Computed values

At the r2SCAN+rVV10 level, rhombohedral NaEuO2 in R-3m shows an energy of formation of -2.63 eV/atom.

According to r2SCAN+U, cubic Cs2CeGaI6 in Fm-3m has an energy of formation of -1.48 eV/atom.

At the r2SCAN meta-GGA level, LaFeIrSi2 in I-4m2 shows an energy of formation of -0.80 eV/atom.

According to HSE06 hybrid DFT, Sr2CoO3Cl in I4mm has an energy of formation of -2.29 eV/atom.

At the r2SCAN+rVV10 level, monoclinic niobium(IV) fluoride (NbF4) in C2/m (no spin) shows an energy of formation of -3.09 eV/atom.

At the r2SCAN+U level, Na2NiTcO4 in P2/c shows an energy of formation of -1.73 eV/atom.

At the r2SCAN meta-GGA level, hexagonal K3MnO3Br in P63/m shows an energy of formation of -1.94 eV/atom.

According to r2SCAN+U, orthorhombic Sr2CrO3 in Immm has an energy of formation of -2.72 eV/atom.